DFT results

| formula | symmetry | case | method | remark | result |
|---|---|---|---|---|---|
| (0001)-oriented wurtzite AlN between short-circuited silicon-terminated NiSi₂(111) electrodes | - | 8 cation planes thick, fluorite-type NiSi2 strained to fit the film, abrupt single-domain model, at the interface that the polarization points away from | r2SCAN+rVV10 | not checked against measurements; the electrode is strained by up to 5.8%; an electrode reconstructed | areal density of contacts from the film's N to the electrode's Si 9.0 per nm²; shortest length of contacts from the film's N to the electrode's Si 1.84 Å; mean length of contacts from the film's N to the electrode's Si 1.85 Å; areal density of contacts from the film's N to the electrode's Ni 3.0 per nm²; shortest length of contacts from the film's N to the electrode's Ni 1.99 Å; mean length of contacts from the film's N to the electrode's Ni 1.99 Å |
| gaseous SiFClI2 | - | name: chlorofluorodiiodosilane | ωB97X-D3(BJ) | - | Si-F distance 1.586 Å; Si-Cl distance 2.022 Å; Si-I distance (center to ligand) 2.386 Å; Cl-Si-F angle 108 degrees; Cl-Si-I angle 110 degrees; F-Si-I angle 108 degrees |
| polar o-phase ZrO₂ (Pca2_1) doped with Y on 6.25% of cation sites, with 1.56% of the O sites vacant for charge compensation and a further 3.12% vacant uncompensated | - | cell and ions relaxed to zero stress, single Zr₃₀Y₂O₆₁ SQS cell | HSE06 | not checked against measurements | mean static permittivity (at fixed strain) 25.4; mean optical permittivity 4.95; static permittivity along the long axis a (at fixed strain) 21.3; static permittivity along b (at fixed strain) 26.5; static permittivity along the polar axis c (at fixed strain) 28.4 |
| AlMe3 adsorbed on hydroxylated hexagonal La2O3(0001), with 10.0 OH per nm² | - | not dissociated, surface concentration 0.83E14 cm-2 | RPBE-D3//r2SCAN+rVV10 | not checked against measurements; one of several forms of this termination; counts from the monomer, though the vapour can be largely dimers; the surface is metastable, as it has a lower form; a bond of the surface opens | adsorption energy (negative if bound) -1.80 eV |
| Ti solute atom at the Σ3 (111) symmetric tilt grain boundary about [11̄0] in fcc Al | - | 1 solute atom per 0.83 nm² | r2SCAN | this method missed its lab check; may depend on the cell's size | segregation energy from a substitutional site in bulk Al (negative if bound) (most stable site) 0.00 eV |
| antipolar orthorhombic (Pbca) ZrO2 with Sc on 6.25% of the cation sites and compensating vacancies on 1.56% of the O sites | - | clamped to the polar phase's (001) plane at +1% biaxial strain, in its own lowest orientation, one quasi-random Zr30Sc2O63 cell | HSE06 on r2SCAN+rVV10 geometries | not checked against measurements | energy relative to the polar Pca21 film -6.6 meV per formula unit |
| Al/F co-substituted rutile TiO₂ (1 Ti-site Al and 1 O-site F per 8 f.u.) | - | most stable configuration found, (110)-oriented film, -2% in-plane biaxial strain, Cm symmetry, axes of the ideal rutile cell, a ≤ b | PBEsol | not checked against measurements; undoped rutile TiO2 comes out much too soft; includes local shifts around the defects | mean polar displacement of Ti along a 0.037 Å; mean polar displacement of Ti along b 0.037 Å; mean polar displacement of Ti along c 0.057 Å |
| gaseous PtOF⁺ | - | triplet, cation of: fluorooxoplatinum | ωB97X-D3(BJ) | - | Hirshfeld charge on the Pt atom 1.09 e; Hirshfeld charge on the O atom 0.03 e; Hirshfeld charge on the F atom -0.12 e; Hirshfeld spin population on the Pt atom 1.13; Hirshfeld spin population on the O atom 0.87; Hirshfeld spin population on the F atom 0.00 |
| aqueous conversion of [Cu(C2H3O2)(H2O)] (linear, singlet, ligand bound by 1 carboxyl O) to [Cu(C2H3O2)(H2O)3] (tetrahedral, singlet, ligand bound by 1 carboxyl O) | - | balanced by liquid water; ligand, in any protonation state: acetate | PBE0-D3(BJ)/SMD//B3LYP-D4 with no outer waters | not checked against measurements | standard Gibbs energy change at 25 °C 32.5 kJ/mol |
| BN | F4̄3m, #216 | V_N center, q = +3 | r2SCAN | such values missed their lab check, which had only other elements | initial-state B 1s binding-energy shift from the perfect crystal (mean over 4 atoms 1.9 Å from the defect's centre) 2.60 eV |
| H-passivated Si(100)-2×1 with each dimer atom bonded to one H | - | reaction Si-H* + RuCpEt(CO)2 → Si-Ru(C5H5)(CO)2* + C2H6 (RuCpEt(CO)2 = dicarbonyl(cyclopentadienyl)(ethyl)ruthenium), surface cell area 1.18 nm², p = 10 Pa | transition-state theory on rev-vdW-DF2//r2SCAN+rVV10 | this method missed its lab check on sticking probabilities; a lower path may exist; with estimated vibrations | log10 of the rate constant of the reaction from the adsorbed state in s⁻¹ (250 °C) -4.9 |
| t-ZrO₂:Zn (P42/nmc) with 3.12% Zn on the cation sublattice and 1.56% charge-compensating V_O on the O sublattice | - | on a (001) polar-phase template at -2% epitaxial strain, in its own energetically favored orientation, one Zr₃₁ZnO₆₃ quasirandom configuration | r2SCAN+rVV10 | this method missed its lab check | mean static permittivity (at fixed strain) 44.5; static permittivity normal to the film (at fixed strain, with its fourfold axis along the film's normal) 18.7; lowest principal static permittivity (at fixed strain) 18.7; middle principal static permittivity (at fixed strain) 51.2; highest principal static permittivity (at fixed strain) 63.6 |
| hydroxylated monoclinic ZrO₂(1̄11) with 4.5 bridging OH nm⁻² | - | reaction O-H* + MoCl5 → O-MoCl4* + HCl, surface cell area 1.33 nm², p = 10 Pa | transition-state theory on optB88-vdW//r2SCAN+rVV10 | r2SCAN+rVV10 missed its lab check on sticking probabilities; a lower path may exist; with estimated vibrations | log10 of the reverse rate constant in s⁻¹ (250 °C) 1.4; log10 of the reaction probability per collision (250 °C) 0.0 |
| gaseous GeF4(OMe2) | - | name: (dimethyl ether)tetrafluorogermanium | binary-encounter-Bethe (BEB) theory on Hartree-Fock orbitals with an ωB97M-V threshold | not checked against measurements | peak total electron-impact ionization cross section 12.4 Å²; electron energy at the peak of the ionization cross section 104 eV |
| the reaction BF3* → BF2* + F* on Mo(321) | - | - | harmonic transition-state theory on rev-vdW-DF2 | this method missed its lab check on barriers | log10 of the forward rate constant in s⁻¹ (200 °C) 10.7; log10 of the forward rate constant in s⁻¹ (300 °C) 11.1; log10 of the forward rate constant in s⁻¹ (400 °C) 11.3; log10 of the backward rate constant in s⁻¹ (300 °C, per site at unit coverages) 5.3; log10 of the reaction probability per collision from the gas (300 °C) 0.0 |
| clean monoclinic HfO₂(1̄11) | - | reaction SiMe3Cl → SiMe3* + Cl* (dissociative adsorption), A = 1.31 nm² per surface cell | r2SCAN+rVV10 | not checked against measurements | adsorption energy before reaction (negative if bound) -0.85 eV; reaction energy (from the separated reactants to the product) -2.21 eV |